Computed values

Task: estimate the PBEsol result for the (10-10) surface of ThNiIn (space group P-62m) (18.8 Å film).
Answer: surface energy 1.57 J/m²

Task: estimate the PBE result for the point defect Hf_Zr (site 1 of 2) in ordered Zr0.75Ti0.25N (space group No. 123) (under +0.75% of biaxial strain in the (001) plane, 1 in 12) (remark: doubtful).
Answer: substitution energy 0.10 eV

Q: What does revPBE give for the point defect N_Se in Na2ZnSe2 (space group No. 72) (25% N)?
A: The net spin moment of the cell is 1 μB and the largest spin moment on one atom is 0.667 μB.

Q: What does revPBE give for the (001) alpha-tin surface (space group No. 227) (6.6 Å film, hydrogen-capped)?
A: The ionization energy is 4.96 eV.

Q: What does WC give for the (0001) InGaO3 surface (space group No. 148) (19.1 Å film)?
A: The electron affinity is 4.72 eV.

Task: estimate the LDA result for the (100) B3As2Sb surface (space group No. 44) (6.9 Å film).
Answer: computed smallest direct gap 0.532 eV

Q: What does r2SCAN+D3(BJ)-ATM give for the point defect Va_Al^{0} in wurtzite aluminum nitride (space group No. 186) (36-atom cell, Al-rich)?
A: The formation energy is 9.76 eV.

Q: What does PBE+D3 give for a neutral Al-on-In antisite (site 1 of 2) in In2GaAlO6 (space group R3) (40-atom cell, from the pure elements) (remark: doubtful: it includes the strain energy of another functional's geometry)?
A: The formation energy is -3.32 eV.

Q: What does PBE give for the point defect Mo_V in NbVO5 (space group No. 62) (1 in 4)?
A: The substitution energy is 1.68 eV.

Q: What does r²SCAN give for MgHfZrO5 (space group Amm2)?
A: The electron effective mass is 2.01 electron masses.

Q: What does LDA give for the (11-20) SnPbSSe surface (space group No. 156) (8.1 Å film) (remark: doubtful: it includes the strain energy of another functional's geometry)?
A: The surface energy is 0.40 J/m².

Task: estimate the r²SCAN result for ZrP2S6 (space group No. 84).
Answer: volume 24.5 Å³ per atom

Q: What does PBEsol give for the (100) Sr2ZrTiO6 surface (space group No. 87) (8.4 Å film)?
A: The ionization energy is 6.09 eV.

Task: estimate the r²SCAN result for a thin (110)-oriented layer of iron monoaluminide (about 8 Å thick, with Rh for the outermost Al).
Answer: computed band gap 0.00 eV

Task: estimate the r²SCAN result for Pd4Al3Ge (space group R3) (remark: doubtful: it includes the strain energy of another functional's geometry).
Answer: formation energy -0.78 eV per atom

Q: What does PBE give for YScAl2N4 (space group No. 65)?
A: The density is 4.528 g/cm³, the mean distance to the nearest neighbour is 2.209 Å, the lattice constant a is 6.330 Å, the lattice constant b is 8.935 Å, the lattice constant c is 3.163 Å and the mean distance from Sc to its 6 nearest neighbours is 2.185 Å.

Task: estimate the LDA result for the point defect H_i^{0} in titanium(IV) sulfide (space group No. 164) (27-atom cell, S-rich) (remark: doubtful: it includes the strain energy of another functional's geometry).
Answer: formation energy -0.06 eV

Task: estimate the SevenNet-l3i5 (machine-learned potential) result for the (100) IrCoSi2 surface (space group No. 4) (9.2 Å film).
Answer: surface energy 1.65 J/m²

Q: What does PBE give for MnPtTe2 (space group No. 164)?
A: The lattice constant a is 4.272 Å, the lattice constant c is 5.649 Å, the density is 9.398 g/cm³, the mean distance to the nearest neighbour is 2.832 Å and the shortest distance between two atoms is 2.825 Å.

Q: What does PBE give for As substituting for P in MgCdPI (space group P3m1) (under -1% of biaxial strain in the (0001) plane (on the ordered crystal's own axes), 1 in 9) (remark: doubtful)?
A: The lattice constant c is 8.244 Å and the change in volume per atom is 0.688 %.

Task: estimate the PBE result for the (110) surface of FeCo3 (space group P4/mmm) (7.1 Å film).
Answer: density of states within about 0.2 eV of the Fermi level 1.231 states/eV per atom, spin polarisation near the Fermi level -72.00 % and largest spin moment on one atom 2.984 μB

Q: What does PBE give for Nb substituting for W in WTeO6 (space group R-3) (under +1% of biaxial strain in the (0001) plane (on the ordered crystal's own axes), 1 in 4)?
A: The lattice constant a is 5.223 Å, the lattice constant c is 13.32 Å, the mean distance from the doped site to its 6 nearest neighbours is 1.964 Å and the change in volume per atom is 1.027 %.

Task: estimate the MACE-MPA-0 (machine-learned potential) result for Ta3Co2WMo3 (space group No. 146).
Answer: bulk modulus 210 GPa

Q: What does EAM (force field) give for the (010) ordered W0.6Mo0.4 surface (space group No. 69) (4.4 Å film)?
A: The surface energy is 2.40 J/m².